DFT results

- TiAuAl (F-43m), on the lattice of ZrAuAl: r²SCAN mean nearest-neighbour distance 2.724 Å, ⟨d⟩ from the Ti site to its 4 NNs 2.724 Å
- gallium sesquisulfide (R-3c), on the lattice of Sc2S3: r²SCAN (remark: doubtful) mean nearest-neighbour distance 2.507 Å
- NiPtF6 (R-3), +1.5% biaxial strain in the (10-10) plane, other dimensions held: HSE06 mean nearest-neighbour distance 1.945 Å, shortest Pt–neighbor distance in the first coordination shell 1.935 Å, longest center-to-vertex distance in the Pt coordination polyhedron 1.937 Å
- ZrMn2 (I4/mmm), on the lattice of VMn2: r²SCAN mean nearest-neighbour distance 2.385 Å, ⟨d⟩ from the Zr site to its 8 NNs 2.515 Å
- CsRbH2Te2 (Pm), on the lattice of CsRbH2Se2: r²SCAN mean nearest-neighbour distance 2.167 Å, mean distance between the Te site and its first-shell neighbors 1.667 Å
- Ba2CrSbO6 (C2/m), on the lattice of Sr2CrSbO6: PBEsol mean nearest-neighbour distance 2.121 Å, ⟨d⟩ from the Ba site to its 12 NNs 2.777 Å
- wurtzite magnesium selenide, +3.6% biaxial strain in the (11-20) plane, other dimensions held: r²SCAN mean nearest-neighbour distance 2.623 Å, shortest Se–neighbor distance in the first coordination shell 2.623 Å, longest center-to-vertex distance in the Se coordination polyhedron 2.648 Å
- CrB-type tantalum monoboride, +4.5% shear strain between [100] and [010]: r²SCAN mean nearest-neighbour distance 2.133 Å, shortest B–neighbor distance in the first coordination shell 1.892 Å, longest center-to-vertex distance in the B coordination polyhedron 1.892 Å
- HfSH2 (R3m), on the lattice of HfSeH2: HSE06 mean nearest-neighbour distance 2.158 Å, ⟨d⟩ from the S site to its 14 NNs 2.867 Å
- scandium aluminate (Pmn2_1), on the lattice of GaAlO3: HSE06 mean nearest-neighbour distance 1.762 Å, ⟨d⟩ from the Sc site to its 4 NNs 1.949 Å
- CaGaGeH (P3m1), on the lattice of CaAlGeH: r²SCAN mean nearest-neighbour distance 2.085 Å, mean distance between the Ga site and its first-shell neighbors 1.719 Å
- Cs2RbRhCl6 (Fm-3m), +3% shear strain between [110] and [001]: r²SCAN mean nearest-neighbour distance 2.708 Å, shortest Rb–neighbor distance in the first coordination shell 3.068 Å, longest center-to-vertex distance in the Rb coordination polyhedron 3.068 Å
- Y2Ni2GeSi (P-6m2), on the lattice of La2Ni2GeSi: PBEsol mean nearest-neighbour distance 2.605 Å, ⟨d⟩ from the Y site to its 12 NNs 3.165 Å
- SrAgZn2Ga (Imm2), on the lattice of SrMgZn2Ga: r²SCAN mean nearest-neighbour distance 2.789 Å, ⟨d⟩ from the Ag site to its 4 NNs 2.647 Å
- β-indium monoselenide, +1% uniaxial strain along [11-20], other dimensions held: r²SCAN+D3(BJ) mean nearest-neighbour distance 2.646 Å, shortest Se–neighbor distance in the first coordination shell 2.646 Å, longest center-to-vertex distance in the Se coordination polyhedron 2.650 Å
- Rh2CuAl (I4/mmm), on the lattice of Pt2CuAl: r²SCAN mean nearest-neighbour distance 2.637 Å, ⟨d⟩ from the Rh site to its 12 NNs 2.702 Å